Simulation summary

Calculations on the reaction [C4H9S]* + MoO2Cl2 → Cl* + [C4H9S]MoO2Cl at a full inhibitor layer of butanethiol (bound by BuSH + OH* → C4H9S* + H2O; 5.2 per nm²) on a-InGaZnO4 (6.9 OH/nm²) (1.16 nm² cell, gas at 10 Pa) with transition-state theory on r²SCAN+rVV10 (remark: not checked against measurements; from a constrained structure, not a true saddle; one patch of a glass that a learned potential made; the slab has a lower form; the top may be a constrained point on the way into the layer; with estimated vibrations) yield a log₁₀ of the net reaction rate per surface site (s⁻¹) at 250 °C, side reactions ignored of -0.4, a log₁₀ of the net reaction rate per surface site (s⁻¹) at 400 °C, side reactions ignored of -0.4 and a log₁₀ of the net reaction rate per surface site (s⁻¹) at 550 °C, side reactions ignored of -0.3.

Calculations on a Si atom (in H3OSi; bonded to 2 H and O, and to O of the surface) of the adsorbed product of the step O-SiH2I* + H2O → O-SiH2(OH)* + HI (earlier: SiH2I2 binds at O-H and loses I as HI) on α-cristobalite SiO2(101) surface with 4.9 single silanol groups per nm² (coverage 0.61 per nm²) with r²SCAN ΔSCF on r²SCAN+rVV10 geometries (remark: not checked against measurements; the product may have lower forms) yield a Si 2p3/2 XPS chemical shift vs. Si bonded to 2 H and 2 I in SiH2I2 vapor of -0.19 eV, a ΔE_initial(Si 2p3/2) relative to Si bonded to 2 H and 2 I in SiH2I2(g) of -0.63 eV and an electronic relaxation component of the Si 2p3/2 core-electron binding energy (CEBE) shift from Si coordinated by 2 H and 2 I in gas-phase SiH2I2 of 0.44 eV.

Calculations on the step running along [-12-10] that results from misorientation towards (0001) on the (10-11) surface of Ru in P63/mmc (unreconstructed, terrace ending in a close pair of planes, one layer high, from the vicinal (20-23) surface with terraces 10.8 Å wide, second lowest-energy edge termination in PBEsol, whose least coordinated atom is Ru with 7 neighbours) with r²SCAN+rVV10 on rescaled PBEsol geometries (remark: this method missed its lab check; run without spin, though a magnetic state lies lower; depends on the convention for the terraces' area, here their perpendicular projection) yield a step energy per repeat unit along the edge of 477 meV and a ledge energy per unit length of 176.6 meV/Å.